{"compound": "monoclinic InGaZnO4 (IGZO)", "space_group": "P2/m", "system": "bromine in an interstitial position, cation-ordered cell, lowest-energy image of the migration path", "method": "PBEsol", "remark": "a rival form or path lies close; not checked against measurements", "lowest principal value of the elastic dipole (positive if it expands the crystal) (charge +1, Fermi level at the valence band top) [eV]": 19.4, "middle principal value of the elastic dipole (positive if it expands the crystal) (charge +1, Fermi level at the valence band top) [eV]": 26.5, "highest principal value of the elastic dipole (positive if it expands the crystal) (charge +1, Fermi level at the valence band top) [eV]": 35.5}